Task: estimate the r²SCAN result for a Ga vacancy near the interface of SiO2 on the polar faces of GaN (6.0 Å into the GaN from interface 1, the Ga face, (0001), of GaN against SiO2, at a site bonded to 4 N) (remark: one site in one model; not converged with the cell's size; an unsure charge correction; the same calculation in HSE06 missed its lab check).
Answer: ε(-1/-2) − E$_{VBM}$, GaN 1.33 eV and ε(-2/-3) − E$_{VBM}$, GaN 1.70 eV